Sc2MgAg2Au2In (P-4m2) / r2SCAN / shear modulus of elasticity 32.6 GPa / E 88.3 GPa / Poisson's coefficient ν 0.35 / density 9.27 g/cm3 / bulk modulus (K) 99.9 GPa / universal anisotropy index A^U 2.8
1T-lithium titanium disulfide (P-3m1) / r2SCAN / shear modulus of elasticity 47.5 GPa / E 113 GPa / Poisson's coefficient ν 0.19 / density 3.06 g/cm3 / bulk modulus (K) 60.5 GPa / universal anisotropy index A^U 0.26
Ba2RhTiO6 (Fm-3m) / r2SCAN / shear modulus of elasticity 103 GPa / E 259 GPa / Poisson's coefficient ν 0.26 / density 6.79 g/cm3 / bulk modulus (K) 178 GPa / universal anisotropy index A^U 0.02
Nb2MnRu (P4/mmm) / r2SCAN / shear modulus of elasticity 86.9 GPa / E 233 GPa / Poisson's coefficient ν 0.34 / density 9.48 g/cm3 / bulk modulus (K) 243 GPa / universal anisotropy index A^U 0.17
Sr2(NO3)(OH)3 (P-62m) / r2SCAN / shear modulus of elasticity 20.9 GPa / E 56.3 GPa / Poisson's coefficient ν 0.35 / density 3.57 g/cm3 / bulk modulus (K) 60.8 GPa / universal anisotropy index A^U 1.0
PrBi2O4Br (P4/mmm) / r2SCAN / shear modulus of elasticity 36.1 GPa / E 92.1 GPa / Poisson's coefficient ν 0.28 / density 7.94 g/cm3 / bulk modulus (K) 62.2 GPa / universal anisotropy index A^U 1.7
C19H20O4 (P1) / r2SCAN+rVV10 / shear modulus of elasticity 4.4 GPa / E 11.8 GPa / Poisson's coefficient ν 0.35 / density 1.41 g/cm3 / bulk modulus (K) 12.9 GPa / universal anisotropy index A^U 11
Ti2Mo2C3 (C2/m) / r2SCAN / shear modulus of elasticity 157 GPa / E 385 GPa / Poisson's coefficient ν 0.23 / density 6.78 g/cm3 / bulk modulus (K) 233 GPa / universal anisotropy index A^U 0.24